Calculated properties

With PBEsol, we obtain for neutral antisite antimony on the indium sublattice (SbIn) (site 1 of 3) in In$_{3}$Au$_{4}$Sb$_{3}$Bi$_{2}$ (Cm) (supercell size: 36 atoms, reference: pure elements) a defect formation enthalpy ΔH$_{f}$ of 0.62 eV.